Task: estimate the rVV10 result for Cu2 Hf1 Te3 (P21/m).
Answer: energy of formation -0.39 eV per atom

Task: estimate the WC result for Co1 Ni1 Si1 (P63/mmc) (remark: doubtful: it includes the strain energy of another functional's geometry).
Answer: energy of formation -0.47 eV per atom

Q: What does HSE06 give for Nb1 Re1 S1 Te3 (P3m1) (remark: doubtful: it includes the strain energy of another functional's geometry)?
A: The energy of formation is -0.23 eV per atom.

Q: What does WC give for Fe1 Hf1 Pt1 Si2 (I-4m2)?
A: The energy of formation is -0.73 eV per atom.

Q: What does MACE-MPA-0 (machine-learned potential) give for Ge1 Hf1 S8 Zr2 (C222)?
A: The energy of formation is -1.04 eV per atom.

Q: What does PET-MAD-S 1.6 (machine-learned potential) give for Cu1 F6 K1 (R-3)?
A: The energy of formation is -1.64 eV per atom.

Q: What does GGA-PBEsol give for La2 Mg1 Sn2 Zn1 (Immm)?
A: The energy of formation is -0.59 eV per atom.

Task: estimate the SevenNet-0 (machine-learned potential) result for Bi1 In1 Se1 Te1 (R3m) (remark: doubtful: it relaxed to a cell whose proportions differ from the given one's by over 8%).
Answer: energy of formation -0.34 eV per atom

Q: What does PET-OMAD-S (machine-learned potential) give for Cd2 Pb1 Se4 Sn1 (Fmmm)?
A: The energy of formation is -0.48 eV per atom.

Task: estimate the PET-OMAD-S (machine-learned potential) result for Bi2 In1 Zn2 (I4/mmm).
Answer: energy of formation 0.09 eV per atom

Task: estimate the PET-OMAD-S (machine-learned potential) result for Ge1 Si3 Ti4 (P2/m).
Answer: energy of formation -0.60 eV per atom

Task: estimate the PET-OMAD-S (machine-learned potential) result for Rh8 Ru1 (I4/mmm).
Answer: energy of formation 0.01 eV per atom

Q: What does GGA-PBEsol give for Ag2 Al1 Ga1 S4 (I-4)?
A: The energy of formation is -0.64 eV per atom.

Task: estimate the SevenNet-l3i5 (machine-learned potential) result for In2 Ru1 Zr6 (P-62m).
Answer: energy of formation -0.30 eV per atom

Q: What does BEEF-vdW give for Al5 Au1 Mo1 Nb1 (Pmm2)?
A: The energy of formation is -0.34 eV per atom.

Q: What does vdW-DF-cx give for Nb1 Pd12 Sb2 Zr1 (I4/mmm) (remark: doubtful: it includes the strain energy of another functional's geometry)?
A: The energy of formation is -0.47 eV per atom.

Q: What does SCAN give for Al2 Ir3 Ta1 (P4/mmm) (remark: doubtful: it includes the strain energy of another functional's geometry)?
A: The energy of formation is -1.08 eV per atom.

Q: What does HSE06+D3(BJ) give for Mo3 S2 Se4 Ta1 Te2 (P3m1) (remark: doubtful: it includes the strain energy of another functional's geometry)?
A: The energy of formation is -0.66 eV per atom.

Q: What does SevenNet-l3i5 (machine-learned potential) give for CdPt2Al (P4/mmm)?
A: The energy of formation is -0.78 eV per atom.

Task: estimate the HSE06 result for Heusler TiPd2Al (Fm-3m).
Answer: energy of formation -0.89 eV per atom

Q: What does r²SCAN give for Cd1 Pb2 S4 Sn1 (P4mm)?
A: The energy of formation is -0.59 eV per atom.

Q: What does LDA give for Ba1 Hf1 O8 Sb2 (C2/m) (remark: doubtful: it includes the strain energy of another functional's geometry)?
A: The energy of formation is -2.31 eV per atom.

Task: estimate the r2SCAN+D3(BJ) result for HIrS2 (Pmn21).
Answer: energy of formation -0.41 eV per atom

Task: estimate the HSE06 result for HfTaNb2Ni4Si8 (I4mm) (spins ferromagnetic) (remark: doubtful: it includes the strain energy of another functional's geometry).
Answer: energy of formation -0.63 eV per atom